At the r2SCAN+rVV10 level, a neutral vacant bromine site in monoclinic NbOBrI2 in #12 (30 atoms/cell) shows a total spin moment ms of the cell of 1 μB.

According to vdW-DF-C09, oxygen-site hydrogen (site 1 of 3) in monoclinic Bi2SO6 in #15 (4.17% H-doped) has a total spin moment ms of the cell of 1 μB and a maximum local spin moment of 0.596 μB.

At the hybrid DFT (HSE06) level, a neutral vacant phosphorus site (site 1 of 4) in triclinic ordered Ga0.125Al0.875P0.5As0.5 in #1 (32 atoms/cell) (remark: doubtful) shows a total spin moment ms of the cell of 0.000 μB and a maximum local spin moment of 0.000 μB.

According to DFT (r2SCAN), manganese-site chromium in tetragonal CsLiMnTe2 in #119 (1-in-5 replacement) (remark: not the ground state) has a total spin moment ms of the cell of 24 μB and a maximum local spin moment of 4.535 μB.